Task: estimate the rev-vdW-DF2 result for an ordered monolayer of the carboxylic acid C13H26O2 (R-COOH → RCOO* + ½ H2, R = dodecyl) on pristine (111) facet of Cu (molecular coverage 5.21 nm⁻², 2 per periodic cell) (remark: not checked against measurements).
Answer: energy change per molecule on reaction of the gas with the uncoated surface (negative if energy is released) -1.55 eV, monolayer formation energy per unit area from the uncoated surface and the gas (negative if favourable) -8.0 eV/nm² and work function of the surface without the monolayer 5.07 eV

Q: What does BEEF-vdW on rev-vdW-DF2 geometries give for an ordered monolayer of the phosphonic acid C18H39O3P (R-PO(OH)2 → RPO3H* + ½ H2, R = octadecyl) on pristine (110) facet of Mo (molecular coverage 4.77 nm⁻², 1 per periodic cell) (remark: not checked against measurements)?
A: The energy change per molecule on reaction of the gas with the uncoated surface (negative if energy is released) is -3.53 eV and the work function of the surface without the monolayer is 4.79 eV.

Task: estimate the BEEF-vdW on rev-vdW-DF2 geometries result for an ordered monolayer of the phosphonic acid C11H25O3P (R-PO(OH)2 → RPO3H* + H*, R = undecyl, H* on a surface anion) on alpha-phase Al2O3 with a clean exposed (0001) plane (molecular coverage 3.41 nm⁻², 2 per periodic cell) (remark: not checked against measurements; protons moved, so the layer isn't quite the equation's product; includes a rearrangement of the surface).
Answer: energy change per molecule on reaction of the gas with the uncoated surface (negative if energy is released) -3.97 eV

Task: estimate the r²SCAN+rVV10 on rev-vdW-DF2 geometries result for an ordered monolayer of the amine C12H27N (R-NH2 → RNH2*, R = dodecyl) on bare TiN(100) (3.74 molecules per nm², 1 per cell) (remark: not checked against measurements).
Answer: energy change per molecule on reaction of the gas with the uncoated surface (negative if energy is released) -1.93 eV and work function of the surface without the monolayer 2.80 eV

Task: estimate the optB88-vdW on rev-vdW-DF2 geometries result for an ordered monolayer of the carboxylic acid C7H6O2 (R-COOH → RCOO* + H*, R = phenyl, H* on a surface anion) on HfO2(-111) (monoclinic, clean surface) (molecular coverage 4.58 nm⁻², 2 per periodic cell) (remark: not checked against measurements).
Answer: energy change per molecule on reaction of the gas with the uncoated surface (negative if energy is released) -2.61 eV

Q: What does BEEF-vdW on rev-vdW-DF2 geometries give for an ordered monolayer of the silanetriol C11H24O3Si (O-H* + R-Si(OH)3 → O-Si(OH)2R* + H2O, R = undec-10-enyl) on hydroxylated α-quartz SiO2(0001) (9.7 geminal silanols/nm²) (molecular coverage 4.87 nm⁻², 1 per periodic cell) (remark: not checked against measurements; the silanes aren't cross-linked; includes a rearrangement of the surface)?
A: The energy change per molecule on reaction of the gas with the uncoated surface (negative if energy is released) is -0.66 eV.

Q: What does rev-vdW-DF2 give for an ordered monolayer of the thiol C8H18S (R-SH → RS* + ½ H2, R = octyl) on pristine (110) facet of W (molecular coverage 4.72 nm⁻², 1 per periodic cell) (remark: not checked against measurements)?
A: The energy change per molecule on reaction of the gas with the uncoated surface (negative if energy is released) is -2.96 eV, the monolayer formation energy per unit area from the uncoated surface and the gas (negative if favourable) is -13.9 eV/nm² and the work function of the surface without the monolayer is 5.09 eV.